Simulation summary

MACE-MPA-0 (machine-learned potential) run on TiSiO4 in I-4, +3% biaxial strain in (001), no Poisson relaxation (remark: doubtful: the cell's symmetry or starting geometry may have kept it from a lower structure) finished: energy relative to the unstrained cell = 7.047 meV/atom, mean in-plane stress, positive in tension = -2.168 GPa